Σ31 (651)[-111] symmetric tilt grain boundary in CsCl-type IrAl by DFT-r2SCAN → site-to-nucleus distance of the largest interstitial site 2.15 Å
gaseous SnCl3(OAc)⁻, doublet, anion of: (acetato)trichlorotin by ωB97X-D3(BJ) → highest Cl Hirshfeld spin population 0.20, Hirshfeld spin population on the acetato ligand 0.04
free-standing 1T-ZrSe2 monolayer with C at the Se site by r2SCAN+rVV10 (remark: depends on the cell's size; a carrier spreads over the cell; one charge is never the lowest in HSE06 (negative U); such values missed their lab check) → E(+/0) - E_VBM -0.11 eV, E_CBM - E(+/0) 0.95 eV, vacuum-referenced (+1/0) charge transition level -6.10 eV
Al [Fm-3m], cleavage along a (111) plane doped with Rh at Al sites, 3.63 Rh per nm² or 1 per 4 primitive cells of the plane, neutral cell, cut between atomic planes 2.30 Å apart by DFT-r2SCAN → rigid-body separation energy E_sep at a crack opening of 0.25 Å 0.182 J/m2, rigid-body separation energy E_sep at a crack opening of 0.45 Å 0.473 J/m2, rigid-body separation energy E_sep at a crack opening of 0.49 Å 0.536 J/m2, rigid-body separation energy E_sep at a crack opening of 0.65 Å 0.781 J/m2, rigid-body separation energy E_sep at a crack opening of 0.9 Å 1.114 J/m2, rigid-body separation energy E_sep at a crack opening of 1.4 Å 1.552 J/m2
dried amorphous SiO2, with strained, exposed Si and 1.4 free OH per nm², SiH4 adsorbed, 1.45 nm² cell by optB88-vdW//r2SCAN+rVV10 (remark: not checked against measurements; one patch of a glass that a learned potential made; the slab has a lower form) → adsorption energy of the intact molecule, negative when bound -0.43 eV
intermediate in the gas-phase ligand-exchange reaction NbF5 + Al(CH3)2Cl → NbClF4 + Al(CH3)2F, singlet, with both the old and the new bonds by ωB97M-V//ωB97X-D3(BJ) (remark: not checked against measurements) → relative enthalpy at 298 K (vs. separated reactants) -118.3 kJ mol⁻¹
breakdown of RhCl(CO)2* into RhCl(CO)* and CO* on an Rh(111) surface carrying a preadsorbed Si layer of 9.9 atoms per nm², 1.01 nm² cell by optB88-vdW//rev-vdW-DF2 (remark: the same calculation in rev-vdW-DF2 missed its lab check on clean surfaces' barriers; a pose with a barely broken bond is lower; an adsorbed state may be short-lived; it may split as it lands) → intrinsic activation energy of the surface step, from the adsorbed reactant 0.22 eV
rutile (TiO2), point defect H_{i}, charge +1, atom: Ti with 6 O at 1.86 to 2.11 Å and 1 H at 2.37 Å, 2.4 Å from the defect by PBEsol ΔSCF on r2SCAN geometries (remark: such values missed their lab check, which had only other elements) → Ti 2p core-level shift (CLS) referenced to the ideal bulk crystal -0.13 eV
Ge-Ge bond oxidation by aqueous H2O2 in wet etching of germanium (modeled as a GeHF2-GeH3 cluster), 3 further explicit waters, etchant at 1 mol/L, multistep oxidation by r2SCAN-D4/SMD//B3LYP-D4 (remark: this method missed its lab check; the change with temperature is unreliable; ωB97M-V's barriers for Ge and SiGe are far above those from measured etch rates) → log10 of the reaction rate per bond in 1/s from the Eyring equation at 80 °C with 1 M etchant 1.1
solid Fe(thd)3, molecular crystal, space group C2/c, 4 formula units per primitive cell, hypothetical packing copied from the Sc analogue, an ordered model of a disordered crystal by rev-vdW-DF2 (remark: this method missed its lab check on differences between like compounds; this functional's sublimation energies depend on the pseudopotentials) → electronic energy change on sublimation (no vibrational terms) 155.4 kJ mol⁻¹, approximate solid-to-gas enthalpy change at 298 K (static energy change − 2RT) 150.4 kJ mol⁻¹, static sublimation energy without molecular relaxation 161.1 kJ mol⁻¹, energy of the gas-phase optimised molecule relative to the isolated molecule in its crystal conformation -5.7 kJ mol⁻¹
otherwise H-terminated Si(001)-2×1, band of the symmetric Si-H stretch of SiH3 bonded to Ge (mixed with the antisymmetric Si-H stretch of SiH3 bonded to Si; 2 modes per cell) at the reacting site after the step Si2H6(g) → SiH3* + SiH3* (at neighbouring atoms of two dimers in one row (bare Si and bare Ge)), 2.4 nm² cell by DFT-PBEsol (remark: not checked against measurements; the product may have lower forms) → per-cell infrared absorption intensity for light polarized normal to the surface 22 km/mol
N-decorated O vacancy near the interface of amorphous SiO2 on amorphous InGaZnO4, 1.3 Å into the amorphous InGaZnO4 from interface 1 by DFT-HSE06 (remark: one site in one model; the passivant doesn't stay bonded at the defect; this method missed its lab check) → one third of the trace of the 14N hyperfine tensor A, atom with the most spin, charge state +3 31.5 MHz